| compound | symmetry | system | functional | E_vac − E_F [eV] |
|---|---|---|---|---|
| Zr4C2TeSe | #187 | (10-11)-oriented surface, Se-terminated, with Zr and C beneath | r2SCAN meta-GGA | 3.75 |